Simulation summary

Q: What does r2SCAN+D3(BJ) give for trigonal Hf3Sn2S5Se5 (No. 156)?
A: The theoretical E_gap is 0.65 eV.

Task: estimate the HSE result for monoclinic Ga3InAsSb2P (No. 6).
Answer: theoretical E_gap 0.64 eV

Task: estimate the HSE result for hexagonal CaZnGe (No. 186) (at 0.5 GPa) (remark: doubtful: it relaxed to a cell whose proportions differ from the given one's by over 8%).
Answer: theoretical E_gap 0.00 eV

Task: estimate the vdW-DF-cx result for trigonal Li3H2F (No. 164).
Answer: theoretical E_gap 4.42 eV

Task: estimate the rev-vdW-DF2 result for orthorhombic carborundum (No. 40).
Answer: theoretical E_gap 0.00 eV
In the lab, SiC (phase not stated) shows a band gap of 2.3 eV (298 K, one of two polymorphs).

Task: estimate the PBE0 result for tetragonal HgBe4S5 (No. 119).
Answer: theoretical E_gap 3.86 eV

Q: What does HSE give for frankdicksonite (barium difluoride) (+1.6% biaxial strain in the (110) plane)?
A: The theoretical E_gap is 8.69 eV.
Measurements on unstrained BaF2 (fluorite, Fm-3m) find a band gap of 10.59 eV (low temperature).

Task: estimate the DD-r2SCANH result for rhombohedral mercuric fluorosilicate (No. 148).
Answer: theoretical E_gap 8.45 eV

Task: estimate the DD-r2SCANH result for tetragonal BeMgZn2S4 (No. 111) (-1.5% biaxial strain in the (100) plane, other dimensions held).
Answer: theoretical E_gap 4.98 eV

Q: What does r²SCAN give for cubic Pt6AuAs (No. 225) (on the lattice of Pt6AuSb)?
A: The theoretical E_gap is 0.00 eV.

Q: What does HSE give for tetragonal PdAuCu (No. 107) (on the lattice of PdAuAg)?
A: The theoretical E_gap is 0.00 eV.

Task: estimate the HSE result for CsMgI3 (P63/mmc).
Answer: theoretical E_gap 3.99 eV
When CsMgI3 (P63/mmc) is measured, the band gap is 4.8 eV (CsNiCl3 type, approximate value).

Q: What does AM05 give for rhombohedral Zr2ZnAl3 (No. 166)?
A: The theoretical E_gap is 0.00 eV.

Q: What does vdW-DF-cx+SOC give for rhombohedral Mn2GaB6 (No. 166) (on the lattice of Al2GaB6)?
A: The theoretical E_gap is 0.00 eV.

Q: What does HISS give for rhombohedral MnFe2Pt (No. 166) (on the lattice of MnFe2Ni)?
A: The theoretical E_gap is 0.00 eV.

Task: estimate the HISS result for PbCdSn2Se4 (Pmmm).
Answer: theoretical E_gap 0.00 eV